First-principles data

clean TiN(100) versus amorphous Al2O3 with a surface OH density of 7.2 per nm², initial uptake of dicarbonyl(methylcyclopentadienyl)(nitrosyl)molybdenum with no inhibitor, p_precursor = 10 Pa by transition-state theory on optB88-vdW//r2SCAN+rVV10 (no better than guessing on published processes) (remark: r2SCAN+rVV10 missed its lab check on sticking probabilities; first steps on ideal surfaces, not a film's selectivity; one patch of a glass that a learned potential made; the slab has a lower form; this approach missed its lab check on selectivity; uptake on TiN(100) may be too high) => log₁₀ of the uptake-rate ratio of TiN(100) to Al2O3 at 150 °C 7.7, log₁₀ of the uptake-rate ratio of TiN(100) to Al2O3 at 250 °C 6.7, log₁₀ of the uptake-rate ratio of TiN(100) to Al2O3 at 350 °C 6.2